First-principles data

* TiMo3S4Se2Te2 [Cm]: r2SCAN+D3(BJ) (remark: doubtful: the cell and its end members may not have kept one structure) energy of mixing ΔE_mix (reference states: Mo2S2SeTe and Ti2S2SeTe, both in space group Pm) 36.72 meV per atom